DFT results

monoclinic LuNbSe₄ (C2/c, no. 15) was studied in DFT-r2SCAN, where its average Se-site bond length (first coordination sphere) equals 2.537 angstrom.